* Zr5Ti3O4 (#8): r2SCAN meta-GGA atomic volume 14.7 Å^3/atom
* CsCo2S2(100) slab (#139), t_film = 3.7 Å: DFT (PBEsol) magnetic moment 0.20 μB/atom
* CoNi3Al3(100) slab (#44), t_film = 6.6 Å: HSE06 hybrid DFT (remark: doubtful: the cells may be in different spin or electronic states, so their differences needn't come from the stated change) magnetic moment 0.44 μB/atom
* ZrTi3Zn8 (#156), Cu on the Zn site (site 1 of 4), on 1 of 24 sublattice sites: HSE06 hybrid DFT average DOS within approximately ±0.4 eV of the Fermi level 0.356 states/eV per atom, spin polarization near EF -7.46 %, total spin moment ms of the cell 18.11 μ_B, max. atomic spin moment ms 1.577 μ_B
* Ta2VO6 (#136), Sb on the vanadium site, on 1 of 4 sublattice sites: DFT (PBEsol) (remark: not the ground state; doubtful: the moment doesn't fit the electron count, so bands are partly filled on this k-mesh) total spin moment ms of the cell 8.984 μ_B, max. atomic spin moment ms 1.959 μ_B
* MnAu2Sn6(001) slab (#71), t_film = 7.1 Å: optB86b-vdW magnetic moment 0.26 μB/atom
* InAlSeS (#62): r²SCAN+rVV10 me* 0.25 m_0
* A15 Cr3Ge: SevenNet-l3i5 (machine-learned potential) E_f -0.20 eV/atom